Simulation summary

Within LC-ωPBE-D3(BJ)/SMD//B3LYP-D4 with no outer waters, the displacement of 2 H2O from [TeCl4(H2O)2] by Cl⁻ to yield [TeCl5]⁻ in water (remark: the same calculation in ωB97M-V/SMD missed its lab check; the method's mean absolute error on like measurements is 8.8 log units) is found to have a log10 of the binding constant at 25 °C of 12.3. Within LC-ωPBE-D3(BJ)/SMD//B3LYP-D4 with no outer waters, the aqueous equilibrium [Cu(H2O)6]²⁺ + C6H4O2²⁻ ⇌ [Cu(C6H4O2)(H2O)2] + 4 H2O (ligand, in any protonation state: catecholate) (remark: the same calculation in ωB97M-V/SMD missed its lab check; the method's mean absolute error on like measurements is 8.8 log units; a ligand is largely a radical, so the oxidation state is only formal) is found to have a log10 of the binding constant at 25 °C of 34.0.